DFT results

When BaZnSnS4 (space group Fdd2, no. 43) is calculated with HSE06, the computed least direct gap is 3.40 eV and the computed band gap with spin-orbit coupling is 3.38 eV. Experiment gives BaZnSnS4 (Fdd2) a band gap of 3.25 eV (orthorhombic).